At the HSE06 level, monoclinic Na₉In₆VS₁₆ (P2, No. 3) shows a total magnetic moment per atom of 0.00 Bohr magnetons per atom.
According to r2SCAN, Mn3CuPo4 (I-42m) has a total magnetic moment per atom of 1.75 Bohr magnetons per atom.
At the r2SCAN level, orthorhombic Mo₂Re₂H₃ (Pbam, No. 55) shows a total magnetic moment per atom of 0.00 Bohr magnetons per atom.
At the r2SCAN level, tetragonal BaIrTe₃ (P4/nmm, No. 129) shows a total magnetic moment per atom of 0.00 Bohr magnetons per atom.
According to r2SCAN, trigonal Ta₂Mn₃Ge (P3̄m1, No. 164) has a total magnetic moment per atom of 0.17 Bohr magnetons per atom.
According to r2SCAN+rVV10, Ti2VTeSe4 (P-1) (remark: the magnetic order is undecided) has a total magnetic moment per atom of 0.00 Bohr magnetons per atom.
At the r2SCAN+U level, triclinic AgCrVO₄ (P1, No. 1) shows a total magnetic moment per atom of 0.00 Bohr magnetons per atom.
According to r2SCAN+rVV10, NbTeF2 (P2/m) has a total magnetic moment per atom of 0.00 Bohr magnetons per atom.
At the r2SCAN level, La2AlWN5 (Imm2) shows a total magnetic moment per atom of 0.00 Bohr magnetons per atom.
At the r2SCAN level, Ag4RuO5 (I4/m) shows a total magnetic moment per atom of 0.00 Bohr magnetons per atom.
At the r2SCAN+rVV10 level, triclinic YNbPd₂Se₅ (P1, No. 1) shows a total magnetic moment per atom of 0.01 Bohr magnetons per atom.
At the r2SCAN+rVV10 level, monoclinic RhAu₃Sb₂ (P2₁/m, No. 11) shows a total magnetic moment per atom of 0.00 Bohr magnetons per atom.